Calculated properties

crystal	space group	case	theory	remark	result
Al₄PAsSb₂	R3m	-	HSE06	-	calculated widest gap in the density of states around E_F 1.108 eV; calculated energy gap between occupied and unoccupied states 1.108 eV
HfSSe	C2/m	nanosheet, 2 layers	GLLB-SC	-	electron band mass 0.38 mₑ
indium copper oxide InCu₃O₂	R3̄m	-	WC	-	elastic stiffness constant C44 2.30 GPa
ordered In₀.₅Ga₀.₅Sb	C222	-	PBE	-	atomic volume 27 Å3/atom
CoPd intermetallic	Pmmn	(100) surface plane, 6.6 Å film	optB88-vdW	-	vacuum work function 4.4 eV
TiNiGe	Pnma	(010) surface, 7.5 Å film	r2SCAN	-	E_surf 2.4 J m⁻²
Pb2SeTe	Pmc21	-	PBEsol	-	atomic volume 32 Å3/atom
ordered Ge₀.₅Si₀.₅O₂	I4₁md	(110) surface plane, 6.5 Å film	SCAN	doubtful: it includes the strain energy of another functional's geometry	E_surf 1.3 J m⁻²